According to RPBE//r²SCAN+rVV10, the reaction H2O → OH* + H* (dissociative adsorption) on adsorbate-free Pd(111) (1.05 nm² cell) (remark: r2SCAN+rVV10 missed its lab check on barriers; its electronic state is in doubt) has an activation barrier relative to the adsorbed state of 1.21 eV, a transition state energy with respect to the isolated reactants of 1.22 eV and an activation energy for the back reaction of 0.57 eV.
According to ωB97M-V//r²SCAN+rVV10, the reaction O-H* + GaMe3 → O-GaMe2* + CH4 (first ligand exchange) on hydroxylated In2O3 (bixbyite) (111), 3.4 bridging OH/nm^2 (1.78 nm² cell) (remark: r2SCAN+rVV10 missed its lab check on barriers; a higher saddle may lie on the way) has an activation barrier relative to the adsorbed state of 1.18 eV, a transition state energy with respect to the isolated reactants of -0.35 eV, a reverse reaction barrier measured from an intermediate of 1.64 eV and an energetic span of the reaction path, desorption included (largest rise from any state to a later one) of 1.18 eV.
At the RPBE//r²SCAN+rVV10 level, the reaction O-H* + O-SiH3* → (O)2SiH2* + H2 (later ligand exchange; following O-H* + SiH3(NiPr2) → O-SiH3* + HNiPr2; the grafted Si is bonded to two O of the surface) on hydroxylated HfO2(-111) of the monoclinic phase, with 2.3 terminal and 2.3 bridging OH groups per nm² (1.31 nm² cell) (remark: r2SCAN+rVV10 missed its lab check on barriers; a higher saddle may lie on the way; the saddle covers only a later part of the step) shows a barrier height ΔE‡ of 0.06 eV.
According to HSE06-D3(BJ)//r²SCAN+rVV10, the reaction O-H* + BCl3 + pyridine → O-BCl2* + pyridine·HCl (first ligand exchange) on α-cristobalite SiO2(101) surface with 4.9 single silanol groups/nm² (1.63 nm² cell) (remark: r2SCAN+rVV10 missed its lab check on barriers; a higher saddle may lie on the way; the saddle covers only a later part of the step) has a forward barrier relative to the initial state of the path of 0.16 eV, an ETS relative to the separated reactants of -2.63 eV and an overall barrier for reaction and desorption, taken as the largest uphill energy difference from any earlier to any later state of 1.60 eV.
At the HSE06-D3(BJ)//r²SCAN+rVV10 level, the reaction Si3H8(g) → Si2H5* + SiH3* (dissociative adsorption; Si2H5 goes to the Ge atom and SiH3 to the Sn atom) at neighbouring atoms of two dimers in one row (bare Ge and bare Sn) on Ge(001)-(2×1) with all other surface sites capped by H (2.56 nm² cell) (remark: r2SCAN+rVV10 missed its lab check on barriers; a lower path may exist) shows an activation barrier relative to the adsorbed state of 0.56 eV, a transition state energy with respect to the isolated reactants of -0.32 eV, an activation energy for the back reaction of 1.95 eV and a ΔE‡_overall, largest rise from any state to a subsequent one of 0.56 eV.
At the RPBE//r²SCAN+rVV10 level, the reaction O-H* + Al(iPr)3 → O-Al(iPr)2* + C3H8 (first ligand exchange) on hydroxylated α-Al2O3(0001), with 15.3 bridging OH per nm² (1.37 nm² cell) (remark: r2SCAN+rVV10 missed its lab check on barriers; the saddle covers only part of the step) shows an energy barrier relative to the adsorbed reactants of 0.72 eV, an ETS relative to the separated reactants of 1.30 eV, a ΔE‡_rev (adsorbed products → TS) of 2.62 eV and an overall barrier for reaction and desorption, taken as the largest uphill energy difference from any earlier to any later state of 1.30 eV.
According to RPBE//r²SCAN+rVV10, the etch step *GaF2 + HF(g) → *GaF2-F + H (on 1 N) (HF splitting its H-F bond) on GaN(0001), with three F for every four top Ga atoms (1.05 nm² cell) (remark: not checked against measurements; the polar slab has an unscreened field) has an activation barrier relative to the adsorbed state of 1.50 eV and a TS energy relative to separated reactants of 0.97 eV.
According to rev-vdW-DF2//r²SCAN+rVV10, the reaction Ga(C2H5)3(g) → Ga(C2H5)2* + C2H5* (dissociative adsorption; Ga(C2H5)2 goes to the Si rest atom and C2H5 to the Si adatom) at an adatom and the nearest rest atom (bare Si and bare Si) on unpassivated Si(111)-2×2 surface with silicon adatoms (1.54 nm² cell) (remark: r2SCAN+rVV10 missed its lab check on barriers) has an activation barrier relative to the adsorbed state of 0.25 eV, a transition state energy with respect to the isolated reactants of -1.08 eV and an activation energy for the back reaction of 1.50 eV.
According to rev-vdW-DF2//r²SCAN+rVV10, the reaction SiH4(g) + H* → SiH3* + H2(g) (exchange with a surface group; the molecule's Si atom gives one of its own H atoms to the leaving group, and takes the surface's) at a surface Si atom on H-terminated 3C-SiC(001)-(2×1) (1.52 nm² cell) (remark: not checked against measurements) has an activation barrier relative to the adsorbed state of 2.24 eV, a transition state energy with respect to the isolated reactants of 2.07 eV, a ΔE‡_rev (adsorbed products) of 2.03 eV and an energetic span of the reaction path, desorption included (largest rise from any state to a later one) of 2.24 eV.
At the r²SCAN+rVV10 level, the etch step PF3(g) → F (on 1 In) + PF2 (on 1 As) (PF3 breaking its P-F bond) on bare InAs(110) (1.57 nm² cell) (remark: not checked against measurements; the saddle may be that of another motion) shows an activation barrier relative to the adsorbed reactants of 0.68 eV, a barrier height relative to the separated reactants of 0.24 eV, an energy barrier for the reverse reaction of 0.20 eV and an effective activation energy Ea,eff (greatest rise from any state to any later state) of 0.68 eV.
At the rev-vdW-DF2//r²SCAN+rVV10 level, the reaction O-H* + SiCl4 → O-SiCl3* + HCl (first ligand exchange) on wurtzite ZnO(10-10) surface, hydroxylated to 3.0 terminal OH nm⁻² and 3.0 bridging OH nm⁻², with 3.0 H2O nm⁻² (1.34 nm² cell) (remark: r2SCAN+rVV10 missed its lab check on barriers; a barrierless path may exist; a higher saddle may lie on the way; a lower path may exist; the saddle covers only part of the step) shows an activation barrier from an intermediate of 1.71 eV, a transition state energy with respect to the isolated reactants of 0.46 eV and a reverse reaction barrier measured from an intermediate of 1.24 eV.
According to r²SCAN+rVV10, the etch step (*N)2(*NH)SiH + HF(g) + NH3(g) → (*N)(*NH)SiHF + *NH + NH3(g) (HF breaking the Si-N back bond (to *N), with NH3 as the proton's relay) on β-Si3N4(0001) with 6.0 Si-H and 6.0 NH per nm² (1.50 nm² cell) (remark: this method missed its lab check on barriers) has an activation barrier relative to the adsorbed reactants of 1.08 eV, a barrier height relative to the separated reactants of -0.11 eV and a ΔE‡_rev (adsorbed products → TS) of 0.31 eV.